Computed values

We ran r²SCAN on Ba2SrZn (P4mm) and found that its near-Fermi-level density of states (DOS, window half-width ≈ 0.2 eV) is 1.167 states/eV per atom and its mean magnitude of the group velocity on the Fermi surface is 3.216 10⁵ m/s. We ran vdW-DF3-opt1 on LaNiAgSi2 (P4/nmm) and found that its near-Fermi-level density of states (DOS, window half-width ≈ 0.2 eV) is 0.363 states/eV per atom. When the (010) face of Mo2 Ta1 W1 (Imm2) (9.0 Å film) is calculated with r²SCAN+SOC (remark: doubtful: it includes the strain energy of another functional's geometry), the surface energy σ is 3.13 J/m^2. When a neutral Y vacancy defect (Vac_{Y}) in F6 K1 Rb2 Y1 (P2_1/c) (40-atom cell, from the pure elements) is calculated with HSE (remark: doubtful: it includes the strain energy of another functional's geometry), the energy of formation is 19.98 eV. When Cd1 Mg1 Se3 Zn1 (Imm2) is calculated with SCAN+rVV10, the calculated max. energy gap near EF is 1.785 eV and the calculated gap between the highest occupied and lowest unoccupied levels is 1.785 eV. We ran r²SCAN on the (10-10) face of La3 Ni1 Sn1 (P6_3/mmc) (12.8 Å film) and found that its surface energy σ is 0.62 J/m^2. When Co1 Ru7 (P-6m2) is calculated with EV93, the near-Fermi-level density of states (DOS, window half-width ≈ 0.4 eV) is 0.896 states/eV per atom, the spin polarization near the Fermi level is -3.67 % and the maximum local spin moment is 1.390 μB. We ran r²SCAN on the (110) face of Ag1 Mg3 Sr4 (P4/mmm) (11.4 Å film) and found that its surface energy σ is 0.53 J/m^2. When neutral antisite In on the Ca sublattice (In_{Ca}) in Ca1 In2 Pd4 Sr1 (P-6m2) (32-atom cell) is calculated with GGA-PBEsol, the near-Fermi-level density of states (DOS, window half-width ≈ 0.4 eV) is 0.455 states/eV per atom. When Ga2 Ge1 Mg3 O8 (Cm) is calculated with LDA, the calculated max. energy gap near EF is 2.138 eV and the calculated gap between the highest occupied and lowest unoccupied levels is 2.138 eV. We ran r²SCAN on the (110) face of Au1 Ru1 Ti2 (P4/mmm) (6.4 Å film) and found that its surface energy σ is 1.79 J/m^2. We ran r²SCAN+D3(BJ)-ATM+SOC on Cs3 F2 H4 K3 (C2) and found that its E_form is -1.15 eV atom⁻¹. We ran HSE on a neutral Sn vacancy defect (Vac_{Sn}) in Br6 Cs2 Hg1 Sn1 (Fm-3m) (40-atom cell) (remark: doubtful) and found that its net μ_spin per cell is 2 μB. When As1 N1 O1 Th2 (P2/m) is calculated with GGA-PBEsol (remark: doubtful), the orientationally averaged electronic relative permittivity εr,∞ is 10.12 and the long-wavelength index of refraction (isotropic average) is 3.180. When Hf3 S9 Te1 Zr2 (Cm) is calculated with r²SCAN+D3(BJ), the E_form is -1.79 eV atom⁻¹. When the (101) face of Co2 Mg1 Zr3 (P4/mmm) (5.9 Å film) is calculated with GGA-PBEsol (remark: doubtful), the near-Fermi-level density of states (DOS, window half-width ≈ 0.2 eV) is 1.089 states/eV per atom. When Co2 Li9 Mg1 O3 (P-3m1) is calculated with GGA-PBEsol, the maximum local spin moment is 1.735 μB. We ran HSE on the (010) face of Mg3 S2 Se1 (Immm) (7.9 Å film) and found that its electron affinity is 2.64 eV. We ran r²SCAN on Cd incorporated on the Zr sublattice (Cd_{Zr}) in beta-ZrSi (Cmcm) (25% Cd) and found that its lattice constant a is 3.952 Å, its cell length b is 9.936 Å, its c-axis lattice parameter is 3.682 Å and its atomic volume change ΔΩ/Ω0 is 2.483 %. We ran mTASK on neutral antisite Nb on the Ta sublattice (Nb_{Ta}) (next to 4 Au, 4 Nb and 6 Ta) in Au1 Nb2 Ta3 (P4/mmm) (24-atom cell) and found that its near-Fermi-level density of states (DOS, window half-width ≈ 0.4 eV) is 0.854 states/eV per atom. We ran GGA-PBEsol on the (110) face of Mg4 Sc1 Zn5 (P4/mmm) (9.2 Å film) and found that its surface energy σ is 0.93 J/m^2. When N incorporated on the O sublattice (N_{O}) (site 1 of 2) in Cl1 H2 Lu1 O2 (Pnma) (1 in 16) is calculated with HSE, the lattice constant a is 12.84 Å, the cell length b is 3.514 Å, the c-axis lattice parameter is 6.249 Å, the avg. dopant–NN distance is 1.021 Å and the atomic volume change ΔΩ/Ω0 is 0.517 %. When W incorporated on the Nb sublattice (W_{Nb}) in C8 Mo1 Nb2 Ta5 (C2/m) (1 in 4) is calculated with r²SCAN+D3(BJ), the near-Fermi-level density of states (DOS, window half-width ≈ 0.4 eV) is 0.322 states/eV per atom. When a neutral vanadium vacancy defect (Va_{V}) in O5 Sr1 Ti1 V1 (C2/c) (32-atom cell, from the pure elements) is calculated with HSE (remark: doubtful: it includes the strain energy of another functional's geometry), the energy of formation is 6.90 eV.